DFT results

## ordered Zn0.75Hg0.25Se (P-43m, cubic)
DFT-r2SCAN results
mixing energy relative to ZnSe and HgSe in the F-43m structure: 15.93 meV per atom